- silicon dangling bond back-bonded to one oxygen and two germanium atoms near the interface of HfO$_2$/SiO$_2$ on Si$_{0.75}$Ge$_{0.25}$(001) biaxially strained to match silicon, 0.4 Å into the Si0.75Ge0.25 from interface 4, the lower (001) face of Si0.75Ge0.25 against SiO2, total charge 0, reaction: Si-H + H2S → Si-SH + H2: HISS (remark: one path at one site in one model; the products have a lower arrangement; not checked against measurements) total-energy change from initial to final state 0.57 eV
- amorphous indium-zinc oxide (1:3 In:Zn), O atom (bonded to 4 Zn; 3.02 Å from the defect) at an O vacancy with one H 4.1 Å away (charge -1; as H on metal; the missing O was bonded to 1 In and 3 Zn; the metals nearest to the vacant site are In at 1.4 Å, Zn at 1.8 Å, Zn at 2.1 Å, Zn at 2.7 Å and Zn at 3.3 Å): DFT-r2SCAN (remark: such values missed their lab check; a learned potential made the glass; it may ionize in a larger cell; metals trap two of the electrons, and in HSE06 such forms are almost never as stable as charge +1) nuclear quadrupole coupling constant C_Q of ¹⁷O -2.37 MHz, η$_Q$ 0.25
- aqueous cleavage of the Si-O bond of Si(OH)3-OAs(OH)2 (a cluster model of arsenic-doped oxide) by HF2⁻ with NH4⁺, 3 extra explicit H2O, [preassociated etchant] = 1 M, associative mechanism: ωB97M-V/C-PCM//B3LYP-D4 (remark: this method missed its lab check) Gibbs free energy barrier at 25 °C (largest rise from the reactants or any preceding minimum) 45.1 kJ/mol, base-10 logarithm of the per-bond Eyring rate in s⁻¹ at 25 °C and a pre-associated etchant concentration of 1 mol L⁻¹ 4.9
- C_Si near the SiO$_2$/4H-SiC polar-face interfaces (model 3), Si-terminated (0001) 4H-SiC/SiO$_2$ interface 1, site 3.2 Å from it on the 4H-SiC side, bonded to 4 C: HISS (remark: one site in one model; shallow levels aren't counted) equilibrium defect charge at E$_F$ − E$_V$ = 0, referenced to the 4H-SiC valence band 1 e, stable defect charge in the n-type limit (E$_F$ = E$_{CBM}$) of 4H-SiC -1 e
- the aqueous cleavage of the Si-N bond of Si(NH2)2(OH)-N(SiH3)2 (a cluster model of silicon nitride) by F⁻ with NH4⁺, 3 further explicit waters, etchant at 1 mol/L, its parts already together, associative path: ωB97M-V/SMD//B3LYP-D4 (remark: this method missed its lab check; the change with temperature is unreliable; probably overstates the barrier, as another protonated group would leave first; ωB97M-V's Si-N barriers are far below those from measured etch rates) Gibbs free energy barrier at 80 °C (largest rise from the reactants or any preceding minimum) 75.1 kJ/mol, base-10 logarithm of the per-bond Eyring rate in s⁻¹ at 80 °C and a pre-associated etchant concentration of 1 mol L⁻¹ 1.8
- diffusion of the Ti self-interstitial along the coincidence interface of C54 TiSi2(001) with Si-terminated 3C-SiC(111), lattice-matched with 3:7 surface cells at a relative rotation of 10.7°, SiC lattice strained 1.6% and 1%, lattice parameters ordered a < b < c: DFT-r2SCAN (remark: this method missed its lab check; an idealized interface) energy change on moving the defect from bulk TiSi$_2$ to the boundary (negative if energetically favourable) -1.96 eV
- zinc-blende SiGe in F-43m, interstitial F next to interstitial O, an ordered alloy, charge 0, spin 1/2, about Cs symmetry, nucleus: F with 1 Si at 1.69 Å, part of the defect, 4.48 Å from the atom with the most spin: DFT-HSE06 (remark: this charge is never the stable one; sensitive to the k-mesh; in a test radical the isotropic part was over 25% off the all-electron value) principal fluorine-19 hyperfine coupling closest to zero 5.55 MHz, intermediate-magnitude principal value of the ¹⁹F hyperfine tensor 5.80 MHz, ¹⁹F principal hyperfine coupling constant (largest in magnitude) 59.4 MHz, core-polarization contribution to the isotropic ¹⁹F hyperfine constant -11.9 MHz
- amorphous HfO$_2$ bearing 6.7 fluorine atoms per square nanometer, surface Hf atom (bonded to 6 O, and to Cl of the adsorbate; 3.5 Å below the adsorbate-free surface's top heavy atom) beside reacted Si2Cl6 (split into Cl5FSi2 (with F from the slab, on Hf) and Cl (on Hf)), θ = 0.84 nm⁻²: PBEsol ΔSCF on r2SCAN+rVV10 geometries (remark: its lab check passed, but had no case like this; one small patch, and a learned potential made the glass; the surface is metastable, as it has a lower form; other products may be lower; less sure for a transition metal in a compound) Hf 4f7/2 core-level shift with respect to the substrate line 0.31 eV
- reaction Rh(C2H4)2(Cp)* → Rh(C2H4)2* + (Cp)* on Rh(211) precovered with 7.9 NH per nm², slab cell with a surface area of 1.78 nm²: harmonic transition-state theory on r2SCAN+rVV10//rev-vdW-DF2 (remark: the same calculation in rev-vdW-DF2 missed its lab check on clean surfaces' barriers; the slab's lower magnetic state isn't used; may be too fast, as any rise to the separated fragments isn't counted) log10 k$_{fwd}$ (s⁻¹) at 200 °C 5.0, log10 k$_{fwd}$ (s⁻¹) at 300 °C 6.0, log10 k$_{fwd}$ (s⁻¹) at 400 °C 6.7
- reaction SiH$_2$I$_2$* → SiH$_2$I* + I* on Si-terminated IrSi(011) (axes b < a < c) precovered with 8.9 Cl per nm², slab cell with a surface area of 1.57 nm²: rev-vdW-DF2 (remark: this method missed its lab check on clean surfaces' barriers; DFT didn't follow the whole path; it binds differently on the clean surface; the clean surface's value is doubtful) ΔΔE_TS (covered − clean, each vs. gas phase) 0.75 eV
- α-cristobalite SiO$_2$(101) slab with 4.9 single Si–OH groups per square nanometer of surface, reaction La-O-H* + Ti(OMe)4 → La-O-Ti(OMe)3* + MeOH (next cycle's ligand exchange; following O-H* + LaCp3 → O-La(C5H5)2* + CpH and then O-La(C5H5)2* + H2O → O-La(C5H5)(OH)* + CpH and then O-La(C5H5)(OH)* + H2O → O-La(OH)2* + CpH; the grafted La is bonded to two O and two OH of the surface), A$_{cell}$ = 1.63 nm²: r2SCAN+rVV10 (remark: the starting surface has a lower form) highest occupied level of the slab relative to the vacuum level after the reaction and removal of any gaseous product -6.65 eV, vacuum-referenced LUMO level of the slab after the step and desorption of any gaseous product -1.70 eV, Δμ$_z$ per cell (z outward, surface after the step minus surface before, any gaseous product removed) 0.36 e Å
- InAl$_3$P$_4$ in No. 215, Mn$_{\mathrm{i}}$, atomically ordered alloy: DD-RSH-CAM (remark: this charge state isn't settled) nearest-neighbour Mn–P distance, charge state +2 2.41 angstrom, nearest-neighbour Mn–P distance, charge state +1 2.46 angstrom, nearest-neighbour Mn–P distance, charge state 0 2.41 angstrom